Q: What does DFT-PBEsol give for chromium-site tin in A-site-ordered spinel CuInCr4S8 (1 in 8)?
A: The unit-cell parameter a is 10.04 Å, the average distance from the dopant site to its 6 nearest neighbors is 2.585 Å and the relative change in volume per atom is 2.373 %.

Q: What does HISS+SOC give for chlorine-site iodine in a sheet of SbSeCl (1 in 12) (remark: doubtful)?
A: The ionization potential is 6.41 eV.

Task: estimate the MACE-MPA-0+D3(BJ) (machine-learned potential) result for a neutral P vacancy (site 4 of 4) in GaAl5P4As2 [P3m1] (36-atom cell, from the pure elements).
Answer: formation energy E_f 3.65 eV

Task: estimate the optPBE-vdW result for a neutral ruthenium-on-tungsten antisite defect in WRu5Si4 [P4/mmm] (40-atom cell, from the pure elements) (remark: doubtful: it includes the strain energy of another functional's geometry).
Answer: formation energy E_f -0.09 eV

Q: What does DFT-PBEsol give for Mg6STe4Se [C2] (remark: doubtful)?
A: The ⟨ε_∞⟩ is 8.062 and the long-wavelength refractive index n_∞ averaged over polarisation directions is 2.839.

Task: estimate the DFT (r2SCAN) result for the FeB4 (10-10) surface [P6_3/mmc] (7.4 Å film).
Answer: work function φ 5.06 eV

Q: What does MACE-MPA-0 (machine-learned potential) give for a neutral zinc-on-iridium antisite defect in ZnIrF6 [R-3] (32-atom cell, from the pure elements)?
A: The formation energy E_f is -1.69 eV.

Task: estimate the DFT (r2SCAN) result for HfNb11Mn8Ru4 [I4/mmm].
Answer: D(E) averaged from about 0.4 eV below to about 0.4 eV above E_F 0.538 states/eV per atom

Task: estimate the DFT-PBEsol result for a neutral antimony vacancy (site 3 of 4) in In4GaAsSb4 [Imm2] (30-atom cell, from the pure elements).
Answer: formation energy E_f 2.06 eV

Task: estimate the DFT (r2SCAN) result for a neutral molybdenum-on-aluminum antisite defect (site 2 of 4) in WMoCuAl9 [P312] (36-atom cell).
Answer: D(E) averaged from about 0.4 eV below to about 0.4 eV above E_F 0.376 states/eV per atom

Q: What does hybrid DFT (HSE06) give for the MgScRhZn (110) surface [F-43m] (9.0 Å film) (remark: doubtful: it includes the strain energy of another functional's geometry)?
A: The surface formation energy is 1.21 J m-2.

Task: estimate the DFT (r2SCAN) result for BaCu4P2 [R-3m].
Answer: unit-cell parameter a 4.061 Å and lattice parameter c 24.42 Å

Task: estimate the DFT (r2SCAN) result for tungsten-site strontium in WRh3 [P6_3/mmc] (1 in 6).
Answer: unit-cell parameter a 5.499 Å, lattice parameter c 4.414 Å, average distance from the dopant site to its 12 nearest neighbors 2.826 Å and relative change in volume per atom 2.919 %

Q: What does DFT (r2SCAN) give for the InGa2P2Sb (010) surface [Imm2] (8.2 Å film)?
A: The ionization potential is 4.51 eV.

Task: estimate the hybrid DFT (HSE06) result for zinc-site beryllium (site 1 of 2) in 4H-ZnS [P6_3mc] (1 in 16).
Answer: substitution energy E_sub -0.16 eV

Task: estimate the hybrid DFT (HSE06) result for indium-site silver in CuIn2Bi2 [C2/c] (1 in 12) (remark: doubtful).
Answer: substitution energy E_sub 0.31 eV

Q: What does DFT-PBEsol give for Sr2ScO3Cl [P4/nmm]?
A: The elastic Debye temperature θ_D is 421.9 K.

Task: estimate the DFT-PBEsol result for neutral interstitial carbon in filled skutterudite NdFe4P12 (34-atom cell, from the pure elements).
Answer: formation energy E_f 2.61 eV

Task: estimate the RS-DDH result for rubidium-site potassium in Rb2Pt3Se4 [Fmmm] (1 in 8).
Answer: computed widest band gap in the vicinity of the Fermi level 2.108 eV and computed ε(lowest unoccupied) − ε(highest occupied) 2.108 eV

Q: What does DFT (r2SCAN) give for indium-site thallium in ZrAuIn [F-43m] (1 in 8)?
A: The unit-cell parameter a is 6.474 Å, the average distance from the dopant site to its 4 nearest neighbors is 2.838 Å and the relative change in volume per atom is 0.276 %.

Q: What does DFT (r2SCAN) give for a neutral Ni vacancy in Ni2Sn3 [P63/mmc] (30-atom cell, Sn-rich)?
A: The formation energy E_f is 0.63 eV.

Q: What does DFT (r2SCAN) give for the MnFe2Co3 (110) surface [P4/mmm] (8.0 Å film) (remark: doubtful)?
A: The spin polarization near E_F is -47.04 %.

Q: What does optB86b-vdW give for Ta2WRu9 [P4/mmm]?
A: The D(E) averaged from about 0.4 eV below to about 0.4 eV above E_F is 1.063 states/eV per atom.

Task: estimate the MS-PBEl result for the WMo2Cr (110) surface [P4/mmm] (4.3 Å film).
Answer: D(E) averaged from about 0.2 eV below to about 0.2 eV above E_F 1.051 states/eV per atom

Task: estimate the HSE12 result for the ordered YAs0.2Sb0.8 (100) surface [I4/mmm] (4.3 Å film).
Answer: computed minimum direct band gap 1.812 eV

Task: estimate the OFR2 result for Sr3CaFe4O12 [Amm2].
Answer: D(E) averaged from about 0.4 eV below to about 0.4 eV above E_F 0.256 states/eV per atom, spin polarization near E_F -33.74 % and largest local magnetic moment (spin contribution) 2.718 μ_B

Q: What does DFT (r2SCAN) give for a neutral tin-on-lead antisite defect (next to 6 Se) in Pb2Sn8Se5Te5 [P1] (40-atom cell, from the pure elements)?
A: The formation energy E_f is 0.58 eV.

Q: What does MGGAC give for VWMo2Si8 [Cmm2]?
A: The D(E) averaged from about 0.4 eV below to about 0.4 eV above E_F is 0.246 states/eV per atom.

Q: What does optB88-vdW give for the Nb2IrSi2 (100) surface [P4/mbm] (6.1 Å film)?
A: The D(E) averaged from about 0.2 eV below to about 0.2 eV above E_F is 0.669 states/eV per atom.

Q: What does hybrid DFT (HSE06) give for a neutral palladium-on-platinum antisite defect (next to 4 Pd, 6 Pt and 2 V) in VPt4Pd2 [C2/m] (28-atom cell, from the pure elements) (remark: doubtful: it includes the strain energy of another functional's geometry)?
A: The formation energy E_f is 0.13 eV.

Q: What does HSEsol give for the Al4HfZr2C6 (0001) surface [R-3m] (16.3 Å film)?
A: The work function φ is 4.62 eV.

Task: estimate the DFT (r2SCAN) result for H substituting for O (6-fold site) in SrCu2O3 [Pmmn] (1 in 24).
Answer: substitution energy E_sub 2.84 eV